1. dehydrated amorphous SiO2 with 1.4 free OH groups per nm² and strained, exposed Si atoms, reaction HfCl4 → HfCl3* + Cl*, 1.45 nm² periodic slab model: HSE06-D3(BJ)//r²SCAN+rVV10 (remark: r2SCAN+rVV10 missed its lab check on barriers; one patch of a glass that a learned potential made; other bonds change too; the slab has a lower form) ETS − EIS, with the adsorbed state as initial state (IS) 1.04 eV, ETS relative to the separated reactants -0.31 eV, maximum activation energy from any minimum along the reaction path 1.33 eV